Within DFT-PBE, Ru₂Co₃Ni₃ intermetallic (space group P4̄m2, tetragonal) (same cell size and shape as Fe₂Co₃Ni₃) is found to have a density of states N(E) averaged over approximately EF ± 0.2 eV of 1.560 states/eV per atom, a spin polarization near EF of -5.94 % and a highest spin magnetic moment among all atomic sites of 1.323 μB.